Calculated properties

Task: estimate the r2SCAN on HSE06 geometries result for the complex formed by a Ti atom occupying a Hf lattice site and an Al atom occupying a Si lattice site in zircon-type hafnium orthosilicate (charge +2, spin 3/2, about C1 symmetry, nucleus: O with 1 Al at 1.79 Å and 1 Ti at 1.97 Å, 2.81 Å from the atom with the most spin).
Answer: e²qQ/h for ¹⁷O -8.55 MHz and Voronoi spin population of the atom 0.673 electrons